BH3 adsorbed on α-cristobalite SiO2(101) with 4.9 single silanols per nm², coverage 0.61 per nm², intact / r2SCAN+rVV10 / net QTAIM charge of the adsorbate: -0.01 e / vacuum energy level shift on adsorption: 0.33 eV